1. rhombohedral CuSiAsSe (#160): r2SCAN V/N 20.7 A^3/atom
2. TaNiCu2 (P4/mmm): rev-vdW-DF2 V/N 13.0 A^3/atom